DFT results

Task: estimate the HSE result for Cu on Zn's site next to a vacancy of Zn in wurtzite ZnO (P63mc) (charge -1, spin 1, about Cs symmetry, nucleus: Zn with 4 O at 1.96 to 2.01 Å, 3.28 Å from the atom with the most spin, mean of 2 alike) (remark: the isotropic part lacks core polarization).
Answer: ⁶⁷Zn isotropic hyperfine interaction A_iso -2.44 MHz and b(⁶⁷Zn) (hyperfine convention A∥ = a + 2b) -0.23 MHz